{"compound": "V", "space_group": "Im-3m", "method": "DFT (r2SCAN)", "bulk modulus [GPa]": 194, "observed": "bulk modulus = 160 GPa (bcc)"}
{"compound": "PtGaGe", "space_group": "F-43m", "method": "DFT (r2SCAN)", "bulk modulus [GPa]": 133}
{"compound": "rhombohedral NbUC2", "space_group": "R-3m", "method": "DFT (r2SCAN)", "bulk modulus [GPa]": 217}
{"compound": "high-barium disilicate", "method": "DFT (r2SCAN)", "bulk modulus [GPa]": 56}
{"compound": "Na3InS3", "space_group": "C2/c", "method": "DFT (r2SCAN)", "bulk modulus [GPa]": 28}
{"compound": "LiY3Te4", "space_group": "R-3m", "method": "r2SCAN+rVV10", "bulk modulus [GPa]": 48}
{"compound": "rhombohedral Al3PtPd3Si", "space_group": "R3", "method": "DFT (r2SCAN)", "bulk modulus [GPa]": 180}
{"compound": "tetragonal lithium pyrosilicate", "space_group": "P-421m", "method": "r2SCAN+rVV10", "bulk modulus [GPa]": 90}
{"compound": "tetragonal Ga3Nb5", "space_group": "I4/mcm", "method": "DFT (r2SCAN)", "bulk modulus [GPa]": 176}
{"compound": "CaCu3S3", "space_group": "R-3", "method": "DFT (r2SCAN)", "bulk modulus [GPa]": 71}
{"compound": "β-diniobium nitride", "method": "DFT (r2SCAN)", "bulk modulus [GPa]": 271}
{"compound": "cubic titanium diselenide", "space_group": "Fd-3m", "method": "r2SCAN+rVV10", "bulk modulus [GPa]": 50}
{"compound": "monoclinic lead sesquioxide", "space_group": "P21/c", "method": "DFT (r2SCAN)", "bulk modulus [GPa]": 78}
{"compound": "tetragonal GaCo4Fe7", "space_group": "P4/mmm", "method": "DFT (r2SCAN)", "bulk modulus [GPa]": 190}
{"compound": "tetragonal ULi3O4", "space_group": "I4/mmm", "method": "r2SCAN+U", "bulk modulus [GPa]": 104}
{"compound": "monoclinic VK2S2F", "space_group": "P2/m", "method": "DFT (r2SCAN)", "bulk modulus [GPa]": 13}